DFT results

[PBEsol] Sc3In3GaN7 in R3m, -1% biaxial strain in the (0001) plane: E(ε) − E(0) = 3.305 meV per atom, mean in-plane stress σ_∥ (positive = tensile) = -4.679 GPa